Computed values

| Crystal | Space group | Case | Functional | Remark | Result | expt. |
|---|---|---|---|---|---|---|
| HfO<sub>2</sub> in the tetragonal P42/nmc structure with Sr replacing 6.25% of the cations, charge-balanced by vacancies on 3.12% of the O sites | - | clamped to the polar phase's (001) plane at 0% biaxial strain, in its own lowest orientation, one quasi-random Hf30Sr2O62 cell | LDA | not checked against measurements; the tetragonal cell is distorted, and is tetragonal only on average | ⟨ε<sub>∞</sub>⟩ 5.04 | - |
| GaAs | - | Mn<sub>Ga</sub> center | r2SCAN with HSE06 band edges | a further charge may be stable; this method missed its lab check | maximum stable charge state, q<sub>max</sub> 0.00 e; q<sub>min</sub> (lowest stable charge state) -1 e | - |
| TiSi<sub>2</sub> | Cmcm, No. 63 | V<sub>Ti</sub> center | PBEsol | the same calculation in r2SCAN missed its lab check on diffusion in compounds | E<sub>f</sub>,eff (300 °C, stoichiometric composition) 1.05 eV | - |
| amorphous In-Ga-Zn oxide (In:Ga:Zn = 1:3:2) | - | Zn atom (bonded to 3 O; 1.51 Å from the defect) at an O vacancy (charge 0; the missing O was bonded to 1 In, 1 Ga and 1 Zn; nearest metals Zn at 1.5 Å, Ga at 1.6 Å, In at 2.5 Å, Ga at 3.1 Å and Ga at 3.1 Å) | LAK on r2SCAN geometries | such values missed their lab check; a learned potential made the glass; the sign means little, as η is near 1 | zinc-67 quadrupolar coupling C_Q -21.8 MHz | - |
| hydroxylated monoclinic HfO2(-111), with 2.3 terminal OH and 2.3 bridging OH per nm², after replacing 4.6 OH per nm² by Cl | - | reaction OH(surface) + HCl(g) → Cl(surface) + H2O(g), 1.31 nm² cell | HSE06//r2SCAN+rVV10 | not checked against measurements | mean energy of reaction for building up this coverage from zero -0.26 eV; ΔE<sub>r</sub> averaged over the coverage interval starting at 3.1 nm⁻² and ending at this coverage -0.02 eV | - |
| Ir | Fm-3m, No. 225 | [011] step on the (100) surface, unreconstructed, one layer high, from the vicinal (5 -1 1) surface with terraces 6.8 Å wide | LDA on rescaled PBEsol geometries | such dipoles came out smaller than the few measured ones | step dipole per period along the edge (positive values lower the work function) 0.106 D | - |
| amorphous InGaZnO<sub>4</sub> surface bearing 6.9 OH per square nanometre | - | etch step HBr(g) → Br (held as an anion, near the surface but with no covalent bond to it) + H (on 1 O) (HBr splitting its H-Br bond, starting over Ga and O), 1.16 nm² cell | rev-vdW-DF2//r2SCAN+rVV10 | not checked against measurements; one patch of a glass that a learned potential made; other bonds change too; the surface is metastable, as it has a lower form | reaction energy ΔE for the same dissociation step (most stable product found relative to the isolated reactants, possibly bonded differently than in the equation) -1.90 eV | - |
| Ni<sub>3</sub>B | Pnma, No. 62 | - | optB88-vdW//rev-vdW-DF2 | not checked against measurements | heat of formation -0.23 eV atom⁻¹ | formation enthalpy = -88.9 kJ/mol (orthorhombic, 298 K) |
| CH<sub>3</sub>CH<sub>2</sub>OH* → CH<sub>3</sub>CHOH* + H* on Rh(111) precovered with 9.9 CO/nm² | - | 1.01 nm² cell | RPBE//rev-vdW-DF2 | the barrier may be too high, as the path starts above the reactants' lowest state; the barrier may be too low, as DFT didn't follow the whole path; the reactant is unbound in this method, so this means little | barrier height from the adsorbed reactant to the transition state 0.67 eV | - |
| gaseous P(OH)2 | - | name: dihydroxophosphorus | ωB97X-D3(BJ) | - | shortest central atom–ligand distance d(P–O) 1.627 Å; center-to-ligand d<sub>max</sub>(P–O) 1.654 Å; angle subtended at P by two O atoms 98 degrees | - |
| gas-phase dissociative electron attachment e⁻ + IrCp(thf) → IrCp⁻ + THF | - | thf: tetrahydrofuran | r2SCAN-D4//ωB97X-D3(BJ) | not checked against measurements; a ground state's spin is unsure | thermochemical onset at 0 K 0.03 eV | - |
| parallel-stacked ZrS<sub>2</sub> (top)/GaSe (bottom) bilayer in the AbbA BcA configuration | - | sites lettered from the bottom, anions in capitals, strained to a common lattice | rev-vdW-DF2 | not checked against measurements | electrostatic potential difference (vacuum above minus vacuum below) -72.8 mV; wavenumber of the rigid-layer shear mode 16.3 cm^-1; wavenumber of the rigid-layer breathing mode 33.6 cm^-1 | - |